compound & symmetry & system & theory & remark & result \\
\hline
orthorhombic VOBr & Pmmn & two-dimensional crystal, 1 monolayer & LDA & - & density of states within about 0.2 eV of the Fermi energy 0.833 states/eV per atom; degree of spin polarisation around EF 100 %; maximum local spin moment 2.113 μ_B \\
Hf4ZrN5 & Immm & - & LAK & - & density of states within about 0.4 eV of the Fermi energy 0.285 states/eV per atom \\
monoclinic BiSb3Se2Te4 & Cm & two-dimensional crystal, 1 monolayer & r²SCAN+D3(BJ) & - & computed direct gap Eg,dir 1.164 eV \\
monoclinic Sb8Se5S7 & Pm & - & PBE+D3(BJ) & - & me* 0.35 m₀ \\
orthorhombic Sc2InAlN4 & Pmmm & - & PBEsol & - & mean atomic volume 11.0 Å³ per atom \\
KAuCl4 & P21/c & Zn substituting for Au (site 2 of 2), 1 in 4 & PET-OMat-S (machine-learned potential) & - & energy of substitution -0.74 eV \\
monoclinic YAl3N4 (010) & Cm & slab thickness = 6.6 Å & HSE06@PBE & - & ionisation energy 5.23 eV \\
tetragonal Ga2AlSbAs2 & I-4m2 & - & r²SCAN+D3(BJ) & doubtful: it includes the strain energy of another functional's geometry & formation enthalpy -0.39 eV per atom \\